Computed values

4H-SiC (P63mc), Ca on Si's site, 4H polytype, charge +1, spin 3/2, on the quasi-cubic site of Si, about Cs symmetry by PBEsol on HSE06 geometries (remark: such values missed their lab check; a state with opposed spins is lower; the ground state is unsure; not corrected for spin contamination; values under 150 MHz may be the supercell's; D's sign means little) → ZFS parameter D (spin-spin only) -94 MHz, unsigned ZFS E value (electron spin dipolar term only) 27 MHz